DFT results

Compound  Space group  System  experimental value  Theory  Electron band mass [m0]
Cu$_4$I$_3$Cl  P$\bar{4}$3m, no. 215  -  -  GFN1-xTB (tight binding)  0.22
zinc(II) selenide  -  P = 1 GPa  ZnSe (cubic, F-43m) at ambient pressure: electron mass 0.16 m_e  GLLB-SC  0.12